Simulation summary

wurtzite gallium mononitride (No. 186), (O_N + Li_Ga) complex
functional: HSE06
remark: shallow levels aren't counted
maximum stable charge: 1 e
most negative thermodynamically stable charge state: -1 e